Calculated properties

Task: estimate the transition-state theory on optB88-vdW//r2SCAN+rVV10 result for H2 adsorbed on a full inhibitor layer of HCOOH (bound by HCOOH → CHO2* + ½ H2; 5.6 per nm²) on clean TiN(100) (1.78 nm² cell, gas at 10 Pa) (remark: r2SCAN+rVV10 missed its lab check on layers' densities and losses).
Answer: log10 of the equilibrium fractional coverage of the molecular (non-dissociated) precursor state at 250 °C, ignoring its reactions -7.4

Task: estimate the transition-state theory on ωB97M-V//r2SCAN+rVV10 result for tricarbonyl(trimethylenemethane)ruthenium adsorbed on a full inhibitor layer of aniline (bound by aniline → aniline*; 3.3 per nm²) on amorphous HfO2 with 6.7 F per nm² (1.19 nm² cell, gas at 10 Pa) (remark: not checked against measurements; one patch of a glass that a learned potential made; the slab has a lower form; with estimated vibrations).
Answer: log10 of the equilibrium fractional coverage of the molecular (non-dissociated) precursor state at 250 °C, ignoring its reactions -7.8

Task: estimate the transition-state theory on rev-vdW-DF2//r2SCAN+rVV10 result for tetrakis(dimethylamido)hafnium adsorbed on a full inhibitor layer of 1-hexene (bound by BuCHCH2 → C6H11* + ½ H2; 3.4 per nm²), less one molecule per cell, on bare W(110) (1.48 nm² cell, gas at 10 Pa) (remark: not checked against measurements; with estimated vibrations).
Answer: log10 of the equilibrium fractional coverage of the molecular (non-dissociated) precursor state at 250 °C, ignoring its reactions -8.5

Q: What does transition-state theory on r2SCAN+rVV10 give for tetrakis(dimethylamido)hafnium adsorbed on a full inhibitor layer of (dimethylamino)trimethylsilane (bound by SiMe3(NMe2) → SiC5H14N* + ½ H2; 2.2 per nm²), less one molecule per cell, on clean Ru(10-10) (0.92 nm² cell, gas at 10 Pa) (remark: not checked against measurements; crowded by its periodic images; its electronic state is in doubt; r2SCAN+rVV10's magnetism here may be an artefact; with estimated vibrations)?
A: The log10 of the equilibrium fractional coverage of the molecular (non-dissociated) precursor state at 250 °C, ignoring its reactions is -3.1.